When a Ta2W3(110) slab (space group P4/mmm) (9.0 Å film) is calculated with DFT (r2SCAN), the density of states within about 0.2 eV of the Fermi energy is 0.674 states/eV per atom.

We ran DFT (PBEsol) on the (010) surface of Ca2YAu3 (space group Cmmm) (7.6 Å film) and found that its density of states within about 0.2 eV of the Fermi energy is 0.651 states/eV per atom.

We ran HISS on a Sc4Bi2O(100) slab (space group I4/mmm) (10.7 Å film) and found that its density of states within about 0.2 eV of the Fermi energy is 0.531 states/eV per atom.

When a BaAuIn2Si(100) slab (space group I4mm) (9.2 Å film) is calculated with hybrid DFT (HSE06), the density of states within about 0.2 eV of the Fermi energy is 0.586 states/eV per atom.

We ran hybrid DFT (HSE06) on Ta3Cu2Al3 (space group P3m1) and found that its density of states within about 0.2 eV of the Fermi energy is 0.319 states/eV per atom.

We ran WC on Hf2VS6 (space group R-3) and found that its density of states within about 0.2 eV of the Fermi energy is 0.511 states/eV per atom, its spin polarisation near the Fermi level is 95.93 % and its maximum spin magnetic moment on a single atom is 1.175 μB.

We ran hybrid DFT (HSE06) on a Pt5Al(100) slab (space group C2/m) (17.2 Å film) and found that its density of states within about 0.2 eV of the Fermi energy is 0.559 states/eV per atom.

When a ZnAl(110) slab (space group P4/mmm) (11.9 Å film) is calculated with DFT-LDA, the density of states within about 0.2 eV of the Fermi energy is 0.380 states/eV per atom.

When the (100) surface of Ru2CuAl3 (space group P4/nmm) (8.5 Å film) is calculated with hybrid DFT (HSE06), the density of states within about 0.2 eV of the Fermi energy is 0.295 states/eV per atom.

We ran HISS on a FePt2(001) slab (space group I4_1/amd) (23.0 Å film) and found that its density of states within about 0.2 eV of the Fermi energy is 0.323 states/eV per atom, its spin polarisation near the Fermi level is 7.24 % and its maximum spin magnetic moment on a single atom is 3.670 μB.

When a Sc5Sb4S(100) slab (space group I4/mmm) (6.0 Å film) is calculated with DFT (PBEsol), the density of states within about 0.2 eV of the Fermi energy is 0.699 states/eV per atom.

We ran HISS on a TiBi2(010) slab (space group Fddd) (10.1 Å film) and found that its density of states within about 0.2 eV of the Fermi energy is 0.480 states/eV per atom.

We ran DFT (PBEsol) on a (11-20) film of Mg2Pd3Sb (about 9 Å thick (on the ordered crystal's own axes), with Cd for the outermost Mg) and found that its density of states within about 0.2 eV of the Fermi energy is 0.366 states/eV per atom.

When a HfTa4Ir5(110) slab (space group P4/mmm) (8.1 Å film) is calculated with r2SCAN+SOC, the density of states within about 0.2 eV of the Fermi energy is 0.823 states/eV per atom.

We ran optB86b-vdW on a MnGe(10-10) slab (space group P6/mmm) (15.9 Å film) and found that its density of states within about 0.2 eV of the Fermi energy is 0.615 states/eV per atom, its spin polarisation near the Fermi level is -4.79 % and its maximum spin magnetic moment on a single atom is 2.335 μB.

When a Ca2Bi3(010) slab (space group C2/m) (9.0 Å film) is calculated with DFT (PBEsol), the density of states within about 0.2 eV of the Fermi energy is 0.516 states/eV per atom.

We ran DFT (r2SCAN) on Sc2CuGa2 (space group C2/m) and found that its density of states within about 0.2 eV of the Fermi energy is 0.519 states/eV per atom.

When a Hf3WC4(010) slab (space group C2/m) (6.4 Å film) is calculated with DFT (PBEsol), the density of states within about 0.2 eV of the Fermi energy is 0.396 states/eV per atom.

We ran DFT-LDA on the (001) surface of Ni3Bi2Te2 (space group C2/m) (11.5 Å film) and found that its density of states within about 0.2 eV of the Fermi energy is 0.657 states/eV per atom.

When a SrAgCu2Sb2(10-10) slab (space group P-3m1) (7.6 Å film) is calculated with HISS, the density of states within about 0.2 eV of the Fermi energy is 0.310 states/eV per atom.

We ran hybrid DFT (HSE06) on a (10-10) film of CuSe2 (about 10 Å thick, with S for the outermost Se) and found that its density of states within about 0.2 eV of the Fermi energy is 0.415 states/eV per atom.

When a ZrAuZn2(110) slab (space group Fm-3m) (4.5 Å film) is calculated with hybrid DFT (HSE06) (remark: doubtful), the density of states within about 0.2 eV of the Fermi energy is 0.619 states/eV per atom.

When a (010) film of La5RuSn2 (about 12 Å thick (on the ordered crystal's own axes), with Lu for the outermost La) is calculated with DFT (PBEsol), the density of states within about 0.2 eV of the Fermi energy is 0.988 states/eV per atom.

When a Ru5Ir6Co(001) slab (space group Immm) (11.3 Å film) is calculated with DFT (r2SCAN), the density of states within about 0.2 eV of the Fermi energy is 1.020 states/eV per atom, the spin polarisation near the Fermi level is -11.27 % and the maximum spin magnetic moment on a single atom is 1.991 μB.